Computed values

With DFT (r2SCAN), we obtain for ZnSrO₂ (space group P3₁21) a CBM effective mass of 0.38 m0.
Calculations on Ca3PbGe2O8 (space group C2) with DFT (r2SCAN) (remark: doubtful) yield a CBM effective mass of 1.74 m0.
With rVV10, we obtain for SiSe (space group Cmc21) (remark: doubtful) a CBM effective mass of 0.39 m0.
With DFT (r2SCAN), we obtain for Be₃MgPo₄ (space group P4̄3m) a CBM effective mass of 0.11 m0.
With DFT (LDA), we obtain for BeTl2SiTe4 (space group I-42m) a CBM effective mass of 0.36 m0.
With HSE06+D3(BJ), we obtain for a freestanding sheet of Ta₃TeI₇ (space group P6₃mc) (1-layer) (remark: doubtful) a CBM effective mass of 1.34 m0.
With rVV10, we obtain for Sb6S4Se2Te3 (space group Cm) (remark: doubtful: the gap is so narrow that the bands may be inverted) a CBM effective mass of 0.30 m0.
Calculations on Zn₂Fr₂Te₃ (space group C2/m) with PBEsol+U yield a CBM effective mass of 0.36 m0.